c-CeO₂(111) (fluorite, Fm-3m, free-standing slab, 5 cation layers), NH substituted for O on both faces, 3 per face per 51 Å² cell / r²SCAN+rVV10 (remark: not checked against measurements; sensitive to the arrangement of H; the k-mesh can miss a band edge) / electron affinity measured from the bulk EC to the mean of the two surface vacuum levels 3.60 eV
free-standing (111) slab of polar orthorhombic (Pca21) ZrO₂ with 3 cation layers, polar axis along c, 4 H₂O adsorbed on each surface and 1 H⁺ transferred from the positive to the negative surface per 46 Å² cell / r²SCAN+rVV10 (remark: not checked against measurements; some molecules are loosely bound and turn easily; sensitive to the arrangement of H; the k-mesh can miss a band edge) / electron affinity (positive polarization face) 1.80 eV / electron affinity E_vac − EC on the side with negative bound polarization charge 1.08 eV
a free-standing (010) film of 3 cation layers cut from polar orthorhombic (Pca21) Hf0.5Zr0.5O2, polar axis c, Hf and Zr in alternate planes, bare / HSE06 on r²SCAN+rVV10 geometries (remark: not checked against measurements; it may have no barrier to the lower form; only metastable; the k-mesh can miss a band edge) / electron affinity (EA) on the lower-vacuum-level side 2.89 eV
free-standing (011) slab of polar orthorhombic (Pca21) HfO₂ with 8 cation layers, c as the polar axis, negative surface decorated with H⁺ and positive surface with OH⁻, 1 of each per 1×2 cell of area 74 Å² / r²SCAN+rVV10 (remark: not checked against measurements; sensitive to the arrangement of H; the k-mesh can miss a band edge) / EA (bulk band edge, positive polar face) 1.64 eV
a free-standing (110) film of 12 cation layers cut from anatase (I41/amd) TiO2, with 1 HF taken up on each face per 25 Å² cell / one-shot HSE06 on r²SCAN+rVV10 orbitals and geometries (remark: not checked against measurements; sensitive to the arrangement of H; one-shot gaps come out too wide in this compound; the k-mesh can miss a band edge) / electron affinity measured from the bulk EC to the mean of the two surface vacuum levels 5.86 eV